{"formula": "bcc molybdenum (110) junction containing 12.5 chlorine atoms per square nanometre at the interface", "case": "sequence from the lowest layer up, close-packed atomic rows parallel to each other", "xc": "LAK + Landauer transport", "remark": "the same calculation in r2SCAN missed its lab check on sharp joins of pure metals; an idealized interface; tunneling, so only an order of magnitude", "AR [fΩ m²]": 202, "⟨R⟩, average electron reflection probability [%]": 99.6, "G/A (Landauer) [×10¹⁵ S/m²]": 0.004927}
{"formula": "the Σ93 (825)[11-2] symmetric tilt grain boundary in fcc Rh", "xc": "r2SCAN + Landauer transport", "remark": "this method missed its lab check; may not be converged", "AR [fΩ m²]": 0.406, "⟨R⟩, average electron reflection probability [%]": 48.6, "G/A (Landauer) [×10¹⁵ S/m²]": 1.197}